Simulation summary

## RbPtPaTe3 (Cmcm, no. 63)
r2SCAN+rVV10 results
Rb 4p orbital occupancy per atom: 6.0
occupied Rb 4p band center relative to the valence band maximum: -12.02 eV
Pt 5d orbital occupancy per atom: 9.1
occupied Pt 5d band center relative to the valence band maximum: -3.03 eV
Pa 6d orbital occupancy per atom: 3.0
Pa 5f orbital occupancy per atom: 1.7

## diamond cubic Si (Fd-3m)
DFT (r2SCAN) results
Si 3p orbital occupancy per atom: 2.8
occupied Si 3p band center relative to the valence band maximum: -3.65 eV

## C18H10FeN6Ni (Pnnm)
r2SCAN+rVV10 results
N 2p orbital occupancy per atom: 3.5
occupied N 2p band center relative to the valence band maximum: -5.10 eV
H 1s orbital occupancy per atom: 0.6
occupied H 1s band center relative to the valence band maximum: -7.21 eV

## Ag5In2F12 (C2/m, no. 12)
DFT (r2SCAN) results
Ag 4d orbital occupancy per atom: 9.8
occupied Ag 4d band center relative to the valence band maximum: -1.61 eV
In 5s orbital occupancy per atom: 0.4
occupied In 5s band center relative to the valence band maximum: -6.99 eV
In 5p orbital occupancy per atom: 0.5
occupied In 5p band center relative to the valence band maximum: -5.35 eV

## Zr4CSb2N (P-3m1, no. 164)
DFT (r2SCAN) results
Zr 4d orbital occupancy per atom: 2.9
normalized first moment of the occupied Zr 4d projected density of states about EF: -2.84 eV
C 2p orbital occupancy per atom: 3.3
normalized first moment of the occupied C 2p projected density of states about EF: -3.25 eV
Sb 5s orbital occupancy per atom: 1.6
normalized first moment of the occupied Sb 5s projected density of states about EF: -9.87 eV

## LaNi4Ga8 (I4/mmm, no. 139)
DFT (r2SCAN) results
La 5d orbital occupancy per atom: 2.6
normalized first moment of the occupied La 5d projected density of states about EF: -3.13 eV
La 4f orbital occupancy per atom: 0.2
normalized first moment of the occupied La 4f projected density of states about EF: -2.16 eV
Ni 3d orbital occupancy per atom: 8.9
normalized first moment of the occupied Ni 3d projected density of states about EF: -2.10 eV

## TlAg2RuBr8 (P2/m, no. 10)
r2SCAN+rVV10 results
Tl 6s orbital occupancy per atom: 1.3
normalized first moment of the occupied Tl 6s projected density of states about EF: -6.37 eV
Tl 6p orbital occupancy per atom: 1.3
Ag 4d orbital occupancy per atom: 9.9
normalized first moment of the occupied Ag 4d projected density of states about EF: -2.82 eV
Ru 4d orbital occupancy per atom: 6.9

## Rb2LiAlH6 (P-3m1, no. 164)
DFT (r2SCAN) results
Rb 4p orbital occupancy per atom: 6.0
occupied Rb 4p band center relative to the valence band maximum: -10.46 eV
Al 3p orbital occupancy per atom: 2.3
occupied Al 3p band center relative to the valence band maximum: -2.72 eV
H 1s orbital occupancy per atom: 1.4
occupied H 1s band center relative to the valence band maximum: -1.99 eV

## RbTlZrTe3 (P2_1/m, no. 11)
r2SCAN+rVV10 results
Te 5s orbital occupancy per atom: 1.8
occupied Te 5s band center relative to the valence band maximum: -10.82 eV
Te 5p orbital occupancy per atom: 4.6
occupied Te 5p band center relative to the valence band maximum: -2.30 eV

## LaPdIn4 (Cmcm, no. 63)
DFT (r2SCAN) results
In 5s orbital occupancy per atom: 1.1
normalized first moment of the occupied In 5s projected density of states about EF: -5.62 eV
In 5p orbital occupancy per atom: 2.0
normalized first moment of the occupied In 5p projected density of states about EF: -3.02 eV

## maleevite (BaSi2B2O8)
DFT (r2SCAN) results
Ba 5p orbital occupancy per atom: 5.9
occupied Ba 5p band center relative to the valence band maximum: -10.03 eV
Si 3p orbital occupancy per atom: 0.9
occupied Si 3p band center relative to the valence band maximum: -4.82 eV
B 2p orbital occupancy per atom: 1.1
occupied B 2p band center relative to the valence band maximum: -5.55 eV

## Hg2CdO2(SO4) (P-1)
DFT (r2SCAN) results
O 2p orbital occupancy per atom: 5.0
occupied O 2p band center relative to the valence band maximum: -3.03 eV

## La6BiAs5 (C2/m, no. 12)
r2SCAN+rVV10 results
La 5d orbital occupancy per atom: 1.9
La 4f orbital occupancy per atom: 0.2
normalized first moment of the occupied La 4f projected density of states about EF: -1.19 eV
Bi 6s orbital occupancy per atom: 1.6
normalized first moment of the occupied Bi 6s projected density of states about EF: -9.96 eV
Bi 6p orbital occupancy per atom: 3.8

## mercury(II) metavanadate (HgV2O6) (Pbca, no. 61)
DFT (r2SCAN) results
Hg 5d orbital occupancy per atom: 9.7
occupied Hg 5d band center relative to the valence band maximum: -4.84 eV
V 3d orbital occupancy per atom: 2.9
occupied V 3d band center relative to the valence band maximum: -3.40 eV
O 2p orbital occupancy per atom: 4.8
occupied O 2p band center relative to the valence band maximum: -2.58 eV

## Na2TlAgBr6 (R3, no. 146)
r2SCAN+rVV10 results
Tl 6s orbital occupancy per atom: 1.2
occupied Tl 6s band center relative to the valence band maximum: -5.99 eV
Tl 6p orbital occupancy per atom: 1.4
Ag 4d orbital occupancy per atom: 9.9
occupied Ag 4d band center relative to the valence band maximum: -2.23 eV
Br 4p orbital occupancy per atom: 5.5

## NaCa2EuF8 (I4/mmm, no. 139)
DFT (r2SCAN) results
Eu 5d orbital occupancy per atom: 0.9
occupied Eu 5d band center relative to the valence band maximum: -3.45 eV
Eu 4f orbital occupancy per atom: 6.1
occupied Eu 4f band center relative to the valence band maximum: -0.53 eV
F 2p orbital occupancy per atom: 5.7
occupied F 2p band center relative to the valence band maximum: -2.60 eV

## BaZn2In2 (I4/mmm, no. 139)
DFT (r2SCAN) results
In 5p orbital occupancy per atom: 2.8
normalized first moment of the occupied In 5p projected density of states about EF: -2.43 eV

## Ca4BiSbS (Cmcm, no. 63)
r2SCAN+rVV10 results
Sb 5p orbital occupancy per atom: 4.9
occupied Sb 5p band center relative to the valence band maximum: -1.48 eV
S 3p orbital occupancy per atom: 5.4
occupied S 3p band center relative to the valence band maximum: -4.31 eV

## C2H8CdN4O8Re2S2 (P2_1/c, no. 14)
r2SCAN+rVV10 results
O 2p orbital occupancy per atom: 4.7
occupied O 2p band center relative to the valence band maximum: -3.55 eV
N 2p orbital occupancy per atom: 4.0
occupied N 2p band center relative to the valence band maximum: -5.78 eV
H 1s orbital occupancy per atom: 0.5
occupied H 1s band center relative to the valence band maximum: -8.04 eV

## YNbNi10 (Pmmm, no. 47)
DFT (r2SCAN) results
Y 4d orbital occupancy per atom: 2.3
normalized first moment of the occupied Y 4d projected density of states about EF: -2.82 eV
Nb 4d orbital occupancy per atom: 4.2
normalized first moment of the occupied Nb 4d projected density of states about EF: -2.93 eV
Ni 3d orbital occupancy per atom: 8.8
normalized first moment of the occupied Ni 3d projected density of states about EF: -2.17 eV

## Ba2Zn3Sn4Ge (P-4m2)
DFT (r2SCAN) results
Sn 5p orbital occupancy per atom: 3.5
normalized first moment of the occupied Sn 5p projected density of states about EF: -2.73 eV
Ge 4s orbital occupancy per atom: 1.6
normalized first moment of the occupied Ge 4s projected density of states about EF: -8.44 eV
Ge 4p orbital occupancy per atom: 2.9
normalized first moment of the occupied Ge 4p projected density of states about EF: -3.59 eV

## Ir4PdIn5 (P4/mmm, no. 123)
DFT (r2SCAN) results
In 5p orbital occupancy per atom: 2.1
normalized first moment of the occupied In 5p projected density of states about EF: -4.56 eV

## Sr2Zn3SnGe4 (P-4m2, no. 115)
DFT (r2SCAN) results
Ge 4s orbital occupancy per atom: 1.7
normalized first moment of the occupied Ge 4s projected density of states about EF: -8.59 eV
Ge 4p orbital occupancy per atom: 3.6
normalized first moment of the occupied Ge 4p projected density of states about EF: -3.02 eV

## Sr2PbPtO6 (P21/c)
DFT (r2SCAN) results
Pb 6s orbital occupancy per atom: 1.0
occupied Pb 6s band center relative to the valence band maximum: -7.90 eV
Pb 6p orbital occupancy per atom: 0.9
occupied Pb 6p band center relative to the valence band maximum: -4.51 eV
Pt 5d orbital occupancy per atom: 7.6
occupied Pt 5d band center relative to the valence band maximum: -3.69 eV